Calculated properties

r2SCAN predicts that 197Au Mössbauer spectroscopy of tetragonal Mg4AuGe in P4/mmm has a quadrupole splitting (Au) of -0.76 mm/s, a field gradient Vzz (Au) of -7.15 ×10²¹ V/m² and a field gradient's asymmetry (Au) of 0.00.
r2SCAN predicts that 193Ir Mössbauer spectroscopy of orthorhombic Sc6IrIn5 in Immm has a quadrupole splitting (Ir) of -1.88 mm/s, a field gradient Vzz (Ir) of -11.8 ×10²¹ V/m² and a field gradient's asymmetry (Ir) of 0.42.
r2SCAN predicts that 193Ir Mössbauer spectroscopy of tetragonal Ta2IrPd in P4/mmm has a quadrupole splitting (Ir) of -0.12 mm/s, a field gradient Vzz (Ir) of -0.78 ×10²¹ V/m² and a field gradient's asymmetry (Ir) of 0.00.
r2SCAN gives 193Ir Mössbauer spectroscopy of hexagonal Sc3Ir2PdAl3 in P-62m a quadrupole splitting (Ir) of 4.07 mm/s, a field gradient Vzz (Ir) of 26.4 ×10²¹ V/m² and a field gradient's asymmetry (Ir) of 0.00.
r2SCAN+rVV10 gives 193Ir Mössbauer spectroscopy of rhombohedral La4Ir2Ag in R-3m a quadrupole splitting (Ir) of -0.47 mm/s, a field gradient Vzz (Ir) of -3.07 ×10²¹ V/m² and a field gradient's asymmetry (Ir) of 0.00.
r2SCAN gives the 197Au Mössbauer spectrum of PdAu2Sn2 in C2/c a quadrupole splitting (Au) of 1.09 mm/s, a field gradient Vzz (Au) of 10.1 ×10²¹ V/m² and a field gradient's asymmetry (Au) of 0.36.
r2SCAN predicts that 193Ir Mössbauer spectroscopy of hexagonal Hf6IrIn2 in P-62m has a quadrupole splitting (Ir) of 7.98 mm/s, a field gradient Vzz (Ir) of 51.7 ×10²¹ V/m² and a field gradient's asymmetry (Ir) of 0.00.
r2SCAN gives 193Ir Mössbauer spectroscopy of orthorhombic Ir2Te3 in Pbcn a quadrupole splitting (Ir) of 0.47 mm/s, a field gradient Vzz (Ir) of 2.84 ×10²¹ V/m² and a field gradient's asymmetry (Ir) of 0.71.
r2SCAN gives 193Ir Mössbauer spectroscopy of tetragonal BaIr2Ga2B in P4/mmm a quadrupole splitting (Ir) of 3.22 mm/s, a field gradient Vzz (Ir) of 20.8 ×10²¹ V/m² and a field gradient's asymmetry (Ir) of 0.16.
r2SCAN predicts that 193Ir Mössbauer spectroscopy of cubic Pa2Ir6B in Fm-3m has a quadrupole splitting (Ir) of -1.83 mm/s, a field gradient Vzz (Ir) of -11.9 ×10²¹ V/m² and a field gradient's asymmetry (Ir) of 0.00.
r2SCAN gives 197Au Mössbauer spectroscopy of orthorhombic TiRhPdAu in Pmmm a quadrupole splitting (Au) of -1.11 mm/s, a field gradient Vzz (Au) of -9.21 ×10²¹ V/m² and a field gradient's asymmetry (Au) of 0.92.
r2SCAN gives 197Au Mössbauer spectroscopy of orthorhombic Zr6AuC4 in Cmcm a quadrupole splitting (Au) of 3.27 mm/s, a field gradient Vzz (Au) of 27.3 ×10²¹ V/m² and a field gradient's asymmetry (Au) of 0.91.
r2SCAN predicts that the 193Ir Mössbauer spectrum of V2Co2Ir2ZnAl in P-4m2 has a quadrupole splitting (Ir) of 0.35 mm/s, a field gradient Vzz (Ir) of 2.24 ×10²¹ V/m² and a field gradient's asymmetry (Ir) of 0.14.
r2SCAN gives 197Au Mössbauer spectroscopy of orthorhombic KNa2AuO2 in Pnnm a quadrupole splitting (Au) of -5.83 mm/s, a field gradient Vzz (Au) of -54.9 ×10²¹ V/m² and a field gradient's asymmetry (Au) of 0.06.
r2SCAN gives 193Ir Mössbauer spectroscopy of tetragonal Lu3Ir2Hg in P4/mmm a quadrupole splitting (Ir) of -0.32 mm/s, a field gradient Vzz (Ir) of -2.10 ×10²¹ V/m² and a field gradient's asymmetry (Ir) of 0.00.
r2SCAN+rVV10 predicts that 193Ir Mössbauer spectroscopy of monoclinic Na3IrBr6 in P21/c has a quadrupole splitting (Ir) of 0.22 mm/s, a field gradient Vzz (Ir) of 1.30 ×10²¹ V/m² and a field gradient's asymmetry (Ir) of 0.77.
r2SCAN predicts that 193Ir Mössbauer spectroscopy of tetragonal LaIrPtGe2 in P4/nmm has a quadrupole splitting (Ir) of -0.33 mm/s, a field gradient Vzz (Ir) of -2.13 ×10²¹ V/m² and a field gradient's asymmetry (Ir) of 0.00.
r2SCAN predicts that 197Au Mössbauer spectroscopy of rhombohedral AgAu2Cd4 in R-3m has a quadrupole splitting (Au) of 0.07 mm/s, a field gradient Vzz (Au) of 0.69 ×10²¹ V/m² and a field gradient's asymmetry (Au) of 0.00.
r2SCAN predicts that 193Ir Mössbauer spectroscopy of tetragonal YMnIrSi2 in I-4m2 has a quadrupole splitting (Ir) of 0.37 mm/s, a field gradient Vzz (Ir) of 2.40 ×10²¹ V/m² and a field gradient's asymmetry (Ir) of 0.24.
r2SCAN predicts that 193Ir Mössbauer spectroscopy of orthorhombic Y4IrSn3 in Pmm2 has a quadrupole splitting (Ir) of 2.10 mm/s, a field gradient Vzz (Ir) of 13.3 ×10²¹ V/m² and a field gradient's asymmetry (Ir) of 0.36.
r2SCAN predicts that 197Au Mössbauer spectroscopy of tetragonal Sc2Au2Al in P4/mbm has a quadrupole splitting (Au) of 2.21 mm/s, a field gradient Vzz (Au) of 19.9 ×10²¹ V/m² and a field gradient's asymmetry (Au) of 0.55.
r2SCAN predicts that 193Ir Mössbauer spectroscopy of hexagonal Zr3Ir2Sn3 in P-62m has a quadrupole splitting (Ir) of 2.59 mm/s, a field gradient Vzz (Ir) of 16.8 ×10²¹ V/m² and a field gradient's asymmetry (Ir) of 0.00.
r2SCAN predicts that 193Ir Mössbauer spectroscopy of orthorhombic La3IrAg2 in Cmmm has a quadrupole splitting (Ir) of -1.13 mm/s, a field gradient Vzz (Ir) of -6.87 ×10²¹ V/m² and a field gradient's asymmetry (Ir) of 0.66.
r2SCAN predicts that the 193Ir Mössbauer spectrum of La3IrPd in P-1 has a quadrupole splitting (Ir) of -6.33 mm/s, a field gradient Vzz (Ir) of -39.2 ×10²¹ V/m² and a field gradient's asymmetry (Ir) of 0.55.